Computed values

[HSE06] O vacancy near the interface of SiO2 on Si0.75Ge0.25(001) at the in-plane lattice constant of Si, 0.9 Å into the Si0.75Ge0.25 from interface 1, total charge 0, reaction: Si-Si + H2O → Si-OH + H-Si (remark: one path at one site in one model; the bonds that change differ from those named; the reactants have a lower arrangement; not checked against measurements): energy of the initial state relative to the neutral site alone and H2O in the gas = 0.11 eV
[r2SCAN] V_O defect in the interface region of a-La2O3 on a-SiO2, 5.9 Å into the amorphous SiO2 from interface 1, total charge 0, reaction: Si-Si + H2O → Si-OH + H-Si (remark: one path at one site in one model; not checked against measurements): energy of the initial state relative to the neutral site alone and H2O in the gas = -0.42 eV, energy of the transition state relative to the neutral site alone and H2O in the gas = 0.70 eV, energy of the final state relative to the neutral site alone and H2O in the gas = -1.67 eV